DFT results

crystal; symmetry; case; method; remark; E_vac − E_VBM [eV]
LiScI4; C2/m; two-dimensional (2D) nanosheet, 4 ML; rVV10; -; 6.2
CaTiF6 (1 0 0) surface; C2/m; 12.3 Å thick layer; DFT-LDA; -; 9.5
CoTeI; C2/m; two-dimensional (2D) nanosheet, 1L nanosheet; LDA+U; -; 4.9
Cs3GaF6 (11-20) surface; R-3; 10.1 Å thick layer; DFT-LDA; doubtful: the cells may differ in a second way, such as a distortion that only some of them made, so their differences needn't come from the stated change; 7.3
Sr2SbBr; -; (001)-oriented film, ~10 Å thick ({100} of the parent cubic lattice), outermost Sb replaced by As; GGA-PBEsol; -; 3.5
CdAt2; R-3m; sheet, 1 layer; rVV10; -; 5.9
ScCuSnS3 (1 1 0) surface; Cmc2_1; 10.8 Å thick layer; r²SCAN; -; 5.3
Hf3PtS8; -; neutral S vacancy (site 4 of 4) in a sheet, 36-atom cell; r²SCAN; doubtful; 6.5